DFT results

The (010) facet of chalcostibite-type copper antimony diselenide (slab thickness = 8.1 Å) was studied in r²SCAN (remark: doubtful: it includes the strain energy of another functional's geometry), where its surface energy per unit area equals 0.24 J m⁻².
Within PBE, a (101)-oriented slab of FeNi (ca. 10 Å thick) is found to have a work function Φ of 4.96 eV.
Zn2GeP2Cl2 (C2) was studied in PBEsol+D3(BJ), where its computed bandgap energy equals 0.39 eV.
Within vdW-DF-C09, the (001) surface of GeSiO4 (P2/c) (7.0 Å film) is found to have a computed smallest valence-to-conduction band gap at the same k-point of 2.550 eV.
Within r²SCAN, a Cl atom occupying a S lattice site (Cl_{S}) (site 2 of 4) in Zn3S2Se (R3m) (Cl doping level: 8.33%) is found to have a cell length a of 3.903 angstrom, a c-axis lattice parameter of 57.42 angstrom, an average bond length at the dopant site (4 nearest neighbors) of 2.563 angstrom and a change in average atomic volume of 2.267 %.
AlCuCo (F-43m) was studied in LDA (remark: doubtful: it includes the strain energy of another functional's geometry), where its E_f equals 0.19 eV/atom.
Within PBE, the (001) facet of sellaite (magnesium fluoride) (slab thickness = 7.7 Å) is found to have an electron affinity of 1.90 eV.
Within PBEsol, TaScC2 (R-3m) is found to have a cell length a of 3.170 angstrom and a c-axis lattice parameter of 15.76 angstrom.
Within PET-MAD-S 1.6 (machine-learned potential), Sc2F3Br3 (R3) (remark: doubtful: it includes the strain energy of another functional's geometry) is found to have an E_f of -3.08 eV/atom.
V substituting for Ti in Ba2TiPbO6 (P4mm) (1 in 4) was studied in PBEsol, where its cell length a equals 5.814 angstrom, its c-axis lattice parameter equals 4.286 angstrom, its average bond length at the dopant site (5 nearest neighbors) equals 1.837 angstrom and its change in average atomic volume equals 0.904 %.
The (11-20) facet of VTaN2 (P-6m2) (slab thickness = 5.7 Å) was studied in MACE-MPA-0 (machine-learned potential), where its surface energy per unit area equals 1.86 J m⁻².
A sheet of Sn2PtS3Se3 (Cm) (1 layer) was studied in PBE (remark: doubtful), where its electron affinity equals 4.82 eV.